Computed values

scalar-relativistic LDA gives an isolated pair of neutral Tc and Re atoms (lowest electronic state found, relative to the separate atoms) (remark: not checked against measurements) an E_int at R = 0.8 Å of 634.8 eV, an E_int at R = 0.9 Å of 370.7 eV and an E_int at R = 1 Å of 218.0 eV.
scalar-relativistic Hartree-Fock predicts that a neutral Ta atom interacting with a neutral Pb atom in vacuum (lowest state found, referenced to the free atoms) (remark: not checked against measurements) has an E_int at R = 1 Å of 347.9 eV and an E_int at R = 1.1 Å of 224.9 eV.